Calculated properties

Calculations on one F atom on defective freestanding ML 1H-MoS₂ (single S vacancy in the top plane) with r2SCAN+rVV10 (remark: bonds of the sheet break open; the atom probably desorbs more easily than it passes) yield a zero-point correction to the barrier to pass through the sheet from where it lands (from above) of -0.01 eV. Calculations on one O atom on free-standing monolayer h-BN with a four-atom hole (one N and its three neighbours) whose 6 rim atoms are replaced by O with r2SCAN+rVV10 (remark: the top is that of leaving the landing site, not of the opening itself; assumes that the spin changes freely; changing places with one of the sheet's atoms may be far easier) yield a zero-point vibrational correction to the crossing barrier from the adsorbed minimum of -0.10 eV.